Computed values

According to PBE+U, trigonal Cr₂AgRb₂KO₈ (P3̄m1) (remark: doubtful: it includes the strain energy of another functional's geometry) has an energy of mixing from K3AgCr2O8 and Rb3AgCr2O8 in the P-3m1 structure of 8.753 meV/atom.